[r2SCAN] AgAlSeS in I2_12_12_1, no. 24: stiffness coefficient c44 = 24.8 GPa, stiffness coefficient c55 = 12.9 GPa, stiffness coefficient c66 = 28.8 GPa
[r2SCAN] PrBi2O4I in P4/mmm, no. 123 (remark: 4f levels left out): calculated bandgap energy = 1.61 eV